Computed values

Formula, Functional, Highest phonon frequency ω_max [cm⁻¹], Zone-center wavenumber νLO of the highest longitudinal mode [cm⁻¹], Arithmetic mean of the phonon frequencies [cm⁻¹], θD (from mean phonon frequency) [K], max. phononic bandgap width [cm⁻¹], ZPE [meV per atom]
spinel ZnMn₂O₄, r2SCAN+U, 702, 690, 364, 698, 0, 67.6